DFT results

| Compound | Space group | Case | Theory | Result |
|---|---|---|---|---|
| ordered Mg0.5Zn0.5Sn0.5Si0.5O3 | R3 | - | MACE-MPA-0 (machine-learned potential) | Hill-averaged shear modulus GH 69.76 GPa; Hill-averaged Young's modulus 182.2 GPa; elastic stiffness c11 324.8 GPa; elastic stiffness c12 136.3 GPa; elastic stiffness c13 72.00 GPa; elastic stiffness c33 233.0 GPa |
| MnFeNi2P2 | Pmn21 | - | DFT (r2SCAN) | calculated VBM–CBM gap 0.00 eV |
| Cd3Hg2Zn2Te7 (cadmium mercury zinc telluride) | R3m | (0001) biaxial strain, ε = +0.75% | Stillinger-Weber (force field) | average volume per atom 32.4 Å^3/atom |
| ordered Ga0.75Al0.25As | Pm | +2% biaxial strain in (001), no Poisson relaxation | DFT-PBEsol | average in-plane stress (σxx + σyy)/2 (tensile > 0) 3.237 GPa |
| Mo3C2P | R32 | (0001) biaxial strain, ε = +1% | PET-OMat-S (machine-learned potential) | average volume per atom 12.0 Å^3/atom |
| Mn-Co-Ni compound Mn2Co3Ni3 | P-4m2 | +2% [001] uniaxial strain | DFT-PBEsol | magnetic moment 1.21 Bohr magnetons per atom |
| SnMoS4 (tin molybdenum sulfide) | P2/m | keeping the SnMoSe4 lattice | DFT (LDA) | calculated VBM–CBM gap 0.00 eV |
| ordered Mg0.375Zn0.625O | Pm | Pm-ordered, unlike-pair fraction 46% | DFT (LDA) | unit-cell parameter a 7.555 angstrom; unit cell dimension b 3.224 angstrom; unit-cell parameter c 7.555 angstrom; mass density 4.781 g cm⁻³; average nearest-neighbour interatomic distance 1.948 angstrom; conventional-cell β 94.97 ° |